{"formula": "the gas-phase protolysis Rh(EtCp)(cod) + CH3OH → Rh(CH3O)(cod) + EtCpH", "case": "EtCpH: 1-ethylcyclopentadiene, cod: 1,5-cyclooctadiene", "xc": "r2SCAN-D4//ωB97X-D3(BJ)", "remark": "the same calculation in ωB97M-V missed its lab check on activation energies; the saddle lies below the separated products", "enthalpy barrier at 298 K with respect to the free reactants on the singlet potential energy surface [kJ mol⁻¹]": 77.9}
{"formula": "amorphous oxide of In and Ga in the atomic ratio 1:1", "case": "In atom (bonded to 5 O; 3.53 Å from the defect) at two interstitial H from a split H2 (charge 0; as one H on metal and a hydroxyl; the metals nearest to either H are In at 1.8 Å, Ga at 2.3 Å, In at 2.7 Å, In at 2.7 Å and In at 2.8 Å)", "xc": "r2SCAN", "remark": "not checked against measurements; a learned potential made the glass; with the core hole its sign may differ", "In 1s binding energy shift without final-state effects, relative to the In average in the defect-free film [eV]": -0.08, "initial-state indium 1s core-electron binding energy minus that of the same atom without the defect [eV]": 0.04}
{"formula": "Ta2C", "sg": "P-3m1", "case": "V on Ta's site, rich limits set by the pure elements or spontaneous vacancies, ignoring other compounds", "xc": "PBEsol on r2SCAN geometries", "remark": "not checked against measurements", "solution energy of V under Ta-rich conditions, relative to bulk V [eV]": 0.51, "solution energy of V under C-rich conditions, relative to bulk V [eV]": -0.49}
{"formula": "the reaction Ru(tmm)(CO)3* → Ru(CH2C(CH)CH2)(CO)3* + H* on Al-terminated RuAl(100) precovered with 6.2 CH3 per nm²", "case": "1.61 nm² cell, tmm: trimethylenemethane", "xc": "harmonic transition-state theory on optB88-vdW//rev-vdW-DF2", "remark": "the same calculation in rev-vdW-DF2 missed its lab check on clean surfaces' barriers; the barrier may be too high, as the path starts above the reactants' lowest state; the barrier may be too low, as DFT didn't follow the whole path; may be too fast, as any rise to the separated fragments isn't counted", "log10 k_fwd (s⁻¹) at 200 °C": -4.0, "log10 k_fwd (s⁻¹) at 300 °C": -1.0, "log10 k_fwd (s⁻¹) at 400 °C": 1.2, "decadic logarithm of the reactive sticking coefficient at 300 °C in the absence of blocking by the layer": -12.0}
{"formula": "Ir self-diffusion along the coincidence interface of Ir(111) with bcc Ta(110)", "case": "surface cell ratio 6:5, misorientation 19.5°, Ta strain ε1 = 0.8%, ε2 = -1.3%", "xc": "PBEsol", "remark": "the same calculation in r2SCAN missed its lab check; an idealized interface; metastable, as the host can rebuild around the defect; the defect probably lies lower away from the interface; may depend on the cell's width", "activation energy difference relative to bulk diffusion, along the easiest direction [eV]": -1.51}
{"formula": "reaction Zr(C2H4)Cp2Cl* → ZrCp2Cl* + C2H4* on Al-terminated D023-ZrAl3(110)", "xc": "rev-vdW-DF2", "remark": "this method missed its lab check; a lower path, on which other bonds change too, may exist; the barrier may be far too high, as the path may not begin at the reactant's lowest pose", "activation barrier relative to the adsorbed reactant [eV]": 0.61}
{"formula": "amorphous In-Ga-Zn oxide (In:Ga:Zn = 5:1:3)", "case": "Zn atom (bonded to 4 O and 1 H; to 4 O without the defect; 1.73 Å from the defect) at an O vacancy holding one H (charge -1; as H on metal; the missing O was bonded to 2 In and 2 Zn; nearest metals In at 1.6 Å, In at 2.0 Å, Zn at 2.1 Å, Zn at 3.2 Å and Zn at 3.5 Å)", "xc": "r2SCAN", "remark": "not checked against measurements; a learned potential made the glass; metals trap two of the electrons, and in HSE06 such forms are almost never as stable as charge +1; without the cell's charged background, about 0.2 eV higher per unit of positive charge; with the core hole its sign may differ", "Zn 1s binding energy shift without final-state effects, relative to the Zn average in the defect-free film [eV]": 0.34, "initial-state zinc 1s core-electron binding energy minus that of the same atom without the defect [eV]": 0.00}
{"formula": "MgO", "sg": "Fm-3m", "case": "Al on Mg's site next to B on Mg's site, charge +1, spin 1/2, about Cs symmetry, nucleus: Mg with 6 O at 2.04 to 2.12 Å and 1 B at 2.53 Å, 2.53 Å from the atom with the most spin", "xc": "r2SCAN on HSE06 geometries", "remark": "the isotropic part lacks core polarization", "²⁵Mg isotropic hyperfine coupling constant [MHz]": -4.12, "²⁵Mg axial hyperfine parameter b (A∥ = a + 2b) [MHz]": -0.14}